NiCrOF5 (Pc) by r²SCAN+U+rVV10 → maximum magnetic moment on an individual atom 1.73 μ_B, volume magnetization μ_0M 0.00 T, energy change from FM to the most stable non-FM ordering -9 meV per magnetic atom
InTiReO7 (indium titanium rhenium oxide) (R3, No. 146) by DFT (r2SCAN) → crystallographic density D_x 3.80 g/cm³, energy above the convex hull of competing phases 152 meV atom⁻¹, cohesive energy E_c 5.52 eV per atom
rocksalt CaTe (Fm-3m, No. 225) by r²SCAN+rVV10 → heat of formation -1.9 eV per atom; vs measured: formation enthalpy -263.6 kJ/mol (B1, 298.15 K)
K2NaInF6 (potassium sodium indium fluoride) (Fm-3m, No. 225) by DFT (r2SCAN) → total magnetic moment per atom 0.0 μB/atom